DFT results

Calculations on a slab model of the monoclinic ZrO2 (011) surface (P21/c, free-standing, 3 cation layers) (no adsorbates) with r²SCAN+rVV10 (remark: not checked against measurements) yield a spacing between cation layers 1 and 2 (counted from the face with the higher vacuum level) of 1.437 Å and a spacing between cation layers 2 and 3 (counted from the face with the higher vacuum level) of 2.051 Å.